Calculated properties

| formula | symmetry | system | theory | remark | result |
|---|---|---|---|---|---|
| thermal ALD of Ni on Ni(111) from NiCl2, then O2, then NH3 | - | doses: 10 Pa for 2 s then 100 Pa for 10 s then 100 Pa for 10 s, with 5 s purges | a mean-field microkinetic model on r²SCAN+rVV10//rev-vdW-DF2 (worse than guessing on published processes) | this model missed its lab check; growth may be false or begin too cold, as the functionals may put it too far downhill; saturation is unsure, as dense layers rebuild the surface; self-limited growth | net Ni loading per cycle at T = 300 °C 3.7 atoms/nm²; net Ni loading per cycle at T = 400 °C 4.1 atoms/nm² |
| amorphous In-Ga oxide (In:Ga = 2:1) | - | O atom (bonded to 4 In; 3.60 Å from the defect) at an O vacancy (charge 0; the missing O was bonded to 2 In and 1 Ga; nearest metals Ga at 1.5 Å, In at 1.9 Å, In at 2.4 Å, In at 3.2 Å and Ga at 3.3 Å) | DFT-r2SCAN | such values missed their lab check; a learned potential made the glass | oxygen-17 quadrupolar coupling C_Q 2.74 MHz; η_Q 0.22 |
| substitutional Al on the Si site near the interface of Si3N4 on the polar faces of Al0.25Ga0.75N | - | 2.6 Å into the amorphous Si3N4 from interface 1, the metal face, (0001), of Al0.25Ga0.75N against Si3N4, at a site bonded to 4 N, Fermi level at the VBM of Al0.25Ga0.75N, against fcc Al and Si | HISS | one site in one model; the defect moves or rebonds away from this site; not converged with the cell's size; a hybrid's energy for a metal is a doubtful reference; not checked against measurements | E^f (q = +2) -1.48 eV; E^f (q = +1) -0.15 eV |
| ZrHfO4 | Pc | N_O–Al_Hf pair, polar orthorhombic phase, Hf and Zr in alternate (001) planes, charge -1, spin 1/2, on the O site with 2 Hf and 1 Zr at a mean 2.11 Å, about C1 symmetry, nucleus: O with 1 Hf at 2.02 Å and 2 Zr at 2.02 to 2.12 Å, 2.9 Å from the atom with the most spin | DFT-HSE06 | this charge is never the stable one | oxygen-17 hyperfine interaction tensor eigenvalue closest to zero -4.38 MHz; ¹⁷O HFC principal value A_ii (second largest in magnitude) -4.47 MHz; largest-magnitude principal value of the ¹⁷O hyperfine tensor -12.6 MHz; core-polarisation term of the isotropic ¹⁷O HFCC 1.97 MHz |
| In-Ga-Zn oxide (amorphous, 1:4:1 metal atomic ratio) | - | 12 Zn atoms, no defects, quench #6 | DFT-r2SCAN | not checked against measurements; a learned potential made the glass | mean initial-state ΔE_B(Zn 1s) for the 9 sites with Zn–O coordination number 4 (zero at the mean of all Zn sites) 0.01 eV; mean initial-state ΔE_B(Zn 1s) for the 3 sites with Zn–O coordination number 5 (zero at the mean of all Zn sites) -0.01 eV |
| amorphous In-Ga-Zn oxide (In:Ga:Zn = 1:3:2) | - | O atom (bonded to 2 Ga and 2 Zn; 3.33 Å from the defect) at an O vacancy (charge 0; the missing O was bonded to 2 Ga and 2 Zn; nearest metals Zn at 1.5 Å, Ga at 1.5 Å, Zn at 2.3 Å, Ga at 2.3 Å and Ga at 3.5 Å) | HSE06 on r²SCAN geometries | such values missed their lab check; a learned potential made the glass | oxygen-17 quadrupolar coupling C_Q 2.39 MHz |
| a rearranged form of bare β-Si3N4(0001), after adsorbing 2.7 H per nm² | - | 1.50 nm² cell | rev-vdW-DF2//r²SCAN+rVV10 | - | surface-modification-induced change in vacuum level relative to the electrostatic potential at the slab center -0.66 eV |
| Ru2Al3 | I4/mmm | free-standing 0.44 nm thick (110) film, 2 atomic layers, 300 K, current along [1-10] | DFT-r2SCAN | not checked against measurements; magnetic here, unlike the bulk, perhaps spuriously; functionals differ widely on its moments | G_ball/W 5.08 G₀/nm; area-specific ballistic conductance G_bal/A 0.904 ×10¹⁵ S/m²; ratio of ballistic conductance per cross-sectional area to that of the bulk 1.76; conductivity ratio σ/σ_bulk assuming equal, constant relaxation times 1.21; majority-spin fraction of the ballistic conductance 46 % |
| single W adatom on the Cu(100) surface alloy with 25 at.% Ru in the outermost layer | - | - | transition-state theory on PBEsol | not checked against measurements; a lower site may have been missed; the adatom is metastable, as it's lower once it enters or rearranges the surface; the added element's arrangement is assumed; the prefactor is assumed, and may be tenfold off | atomic exchange rate per path, adatom with surface atom, at 25 °C 8.5e+06 s⁻¹; atomic exchange rate per path, adatom with surface atom, at 100 °C 1.6e+08 s⁻¹; atomic exchange rate per path, adatom with surface atom, at 250 °C 5e+09 s⁻¹; atomic exchange rate per path, adatom with surface atom, at 400 °C 3.5e+10 s⁻¹ |
| one Zr atom on a substrate-free 1T-PtS2 single layer with an isolated S vacancy in the upper atomic plane of S | - | adsorbed from above | r²SCAN+rVV10 | this method missed its lab check | atom height above the monolayer mid-plane 1.34 angstrom |
| rearranged form of bare monoclinic ZrO2(001), after replacing 8.4 O per nm² by S | - | reaction O(surface) + H2S(g) → S(surface) + H2O(g), cell area 1.07 nm² | rev-vdW-DF2//r²SCAN+rVV10 | not checked against measurements; a rebuilt layer, which a real surface needn't reach | mean energy of reaction for building up this coverage from zero 0.22 eV; incremental reaction energy, averaged from 5.6 per nm² up to this coverage 0.70 eV |
| Rh | Fm-3m | [001] step on the (110) surface, no reconstruction, monolayer-high, from the (430) vicinal surface with 9.3 Å wide terraces | LDA on rescaled PBEsol geometries | the same calculation in r2SCAN+rVV10 missed its lab check; not converged with the slab's thickness or the k-mesh | step energy per repeat unit along the edge 302 meV; step formation energy β per unit length 80.4 meV/Å |
| Si-I | - | Si_i–As_Si pair, total spin moment of 0 μB in the +1 charge state and 1 μB in the 0 charge state | DFT-HSE06 | it has rearranged away from the named sites; one vibration describes it poorly; such values missed their lab check | Huang-Rhys parameter for charge state +1, from the relaxed geometry of charge state 0 22; accepting-mode phonon energy ħΩ for charge state +1, along the +1/0 configuration coordinate 14 meV; Huang-Rhys parameter for charge state 0, from the relaxed geometry of charge state +1 24; accepting-mode phonon energy ħΩ for charge state 0, along the +1/0 configuration coordinate 13 meV; spectral width of the emission at T = 0 K (e⁻ capture, initial q = +1) 0.07 eV; PL FWHM (0 K, hole capture, initial charge 0) 0.07 eV |
| tetragonal rutile SnO2 | - | Ni_Sn defect, charge -1, spin 3/2, about D2h symmetry, nucleus: Sn with 6 O at 2.04 to 2.09 Å, 3.15 Å from the atom with the most spin, mean of 2 alike | DFT-HSE06 | the ground state is unsure; the isotropic part lacks core polarization | ¹¹⁹Sn isotropic hyperfine parameter 54.6 MHz; A_dip(¹¹⁹Sn) (A∥ = A_iso + 2A_dip) -0.88 MHz |
| bare Ru(0001) | - | band of the symmetric N-C stretch of CH3 bonded to N (one mode per cell) at the reacting site before the step SiMe3* → SiMe2* + Me* (earlier: SiMe3(NMe2) dissociates at its bond to NMe2), 1.0 nm² cell | DFT-PBEsol | not checked against measurements | IR intensity per cell with the field normal to the surface 2.8 km/mol |
| perovskite-type PbTiO3 | - | (111) film, 0% equibiaxial in-plane strain, Cm phase, pseudocubic axes labelled so that a ≤ b ≤ c | r²SCAN+rVV10 | this method missed its lab check; the cell is polar, so this may be a frozen ferroelectric's response; r2SCAN+rVV10 missed a lab check of how strain shifts anatase's soft mode | a-axis soft-mode frequency 56 cm⁻¹; soft-mode frequency ω_s in the b direction 56 cm⁻¹; soft-mode frequency along the c axis 139 cm⁻¹; proportion of the ionic dielectric response along a arising from the soft phonon 0.53; relative weight of the soft mode in the phonon part of the permittivity (E ∥ b) 0.53; relative weight of the soft mode in the phonon part of the permittivity (E ∥ c) 0.54 |